Within TASK, CaCu2SiS4 (I-42m) (remark: doubtful) is found to have a conduction-band effective mass of 0.98 m_e. Within LDA, CdGa2SiO6 (P-3m1) is found to have a conduction-band effective mass of 0.25 m_e.